{"formula": "amorphous InGaZnO4 of low density (5.53 g/cm³)", "case": "O atom (neighbours Ga at 1.83 Å (which has 4 O), Zn at 1.96 Å (4 O), In at 2.06 Å (5 O)), defect-free, quenched sample 4", "xc": "LAK ΔSCF on r2SCAN geometries", "remark": "not checked against measurements; a learned potential made the glass", "O 1s chemical shift in binding energy, referenced to the average of all O sites in the defect-free film [eV]": -0.26}